Within LDA, the (11-20) surface of ScInAl2N4 (P3m1) (8.3 Å film) is found to have an EA of 3.63 eV.
Within r²SCAN+rVV10+SOC, the (100) surface of Ba2MgS2I2 (I4/mmm) (9.9 Å film) is found to have an EA of 2.22 eV.